crystal & system & functional & remark & result \\
\hline
aqueous oxidation of the Si-B bond of SiH2(OH)-BH3⁻ (a cluster model of boron-doped silicon) by ClO⁻ & +3 explicit H2O, 1 M etchant, 1-step oxidation & LC-ωPBE-D3(BJ)/SMD//B3LYP-D4 & this method missed its lab check; the change with temperature is unreliable; continuum solvation is poor at so high a charge; only the oxidant's O transfer was searched, and its Cl transfer may be much faster & log10 of the Eyring rate per bond in s⁻¹ (80 °C, 1 mol/L of etchant) -3.4 \\
V_O–2H complex near the Si$_{4}$O$_{5}$N$_{2}$/Si(001) interface & at a depth of 4.7 Å in amorphous Si$_{4}$O$_{5}$N$_{2}$ from interface 1 & HSE06 & one site in one model; one charge is only metastable; the passivant doesn't stay bonded at the defect; the defect moves or rebonds away from this site; its rebonding leaves an atom further out short of a bond; this method missed its lab check & transition level above valence band of Si (+4/+3) -1.06 eV; transition level above valence band of Si (+3/+2) -0.31 eV \\
a-In-Ga-O (cation ratio In:Ga = 1:1) & In atom (bonded to 5 O; 3.38 Å from the defect) at an O vacancy with one H 2.1 Å away (charge -1; as H on metal; the missing O was bonded to 2 In and 1 Ga; the metals nearest to the vacant site are Ga at 1.6 Å, In at 2.0 Å, In at 2.2 Å, In at 3.7 Å and Ga at 3.7 Å) & r2SCAN & such values missed their lab check, which had only other elements; a learned potential made the glass; it may ionize in a larger cell; metals trap two of the electrons, and in HSE06 such forms are almost never as stable as charge +1 & quadrupole coupling C_Q of ¹¹⁵In 176 MHz; field-gradient asymmetry η 0.64 \\
amorphous oxide with a metal composition of In:Ga:Zn = 1:4:1 & In atom (with a share of the trapped electrons; neighbours O at 2.14, 2.19, 2.25 and 2.58 Å; H at 2.10 Å; nearest metal Ga at 2.63 Å; 1.72 Å from the defect) at an O vacancy holding one H (charge -1; as H on metal; the missing O was bonded to 1 In and 2 Ga; nearest metals In at 1.7 Å, Ga at 1.9 Å, Ga at 1.9 Å, Ga at 3.2 Å and Ga at 3.6 Å) & r2SCAN & a learned potential made the glass; metals trap two of the electrons, and in HSE06 such forms are almost never as stable as charge +1 & gain of s electrons in the atom's sphere (relative to the same atom without the defect) 0.12 \\
Ir(111), with a quarter layer of O in fcc hollows (2×2) & band of the wag of CH2 bonded to two C (2 modes per cell) at the reacting site after the step Ru(EtCp)2 → C14H17Ru* + H* (Ru(EtCp)2 dissociates at a C-H bond of an ethyl's CH3), 1.0 nm² cell & r2SCAN+rVV10 & the product may have lower forms & share of the named motion in the band 51 % \\
amorphous In-Ga oxide (In:Ga = 1:5) & O atom (bonded to 1 In and 2 Ga; 3.43 Å from the defect) at an O vacancy with two H 4.2 and 7.2 Å away (charge +2; as one H on metal and a hydroxyl; the missing O was bonded to 3 Ga; the metals nearest to the vacant site are Ga at 1.9 Å, Ga at 2.2 Å, Ga at 2.3 Å, Ga at 3.0 Å and Ga at 3.0 Å) & r2SCAN & such values missed their lab check; a learned potential made the glass & quadrupole coupling C_Q of ¹⁷O 5.55 MHz; field-gradient asymmetry η 0.29 \\
reactant-side complex (gas-phase protolysis, Ni(OH)Cl + H$_{2}$O → Ni(OH)$_{2}$ + HCl) & on the triplet surface & ωB97X-D3(BJ) & - & Ni-Cl distance (bond that the reaction breaks) 2.12 Å; Ni-Cl Mayer bond order (bond that the reaction breaks) 0.99; H-O distance (bond that the reaction breaks) 0.97 Å; H-O Mayer bond order (bond that the reaction breaks) 0.97; Ni-O distance (bond that the reaction forms) 2.07 Å; Ni-O Mayer bond order (bond that the reaction forms) 0.34 \\
a-HfO$_{2}$-coated WSe$_{2}$ monolayer & Hf atom (bonded to 4 O at 1.94 to 2.16 Å, 1 H at 2.17 Å and 1 Se at 3.26 Å; bonded to the added H; 1.5 Å into the amorphous HfO2 from the interface) at an O vacancy with added H (charge +1; 1.9 Å into the amorphous HfO2 from the interface) in a stack & HSE06 ΔSCF on HSE06+D3(BJ) geometries & atoms' shifts narrowly missed their lab check; one small model of the interface; the frozen core made Hf's shifts 21% too large in test molecules & core-level Hf 4f binding-energy shift (relative to the mean line inside the amorphous HfO2 without the defect) 0.45 eV \\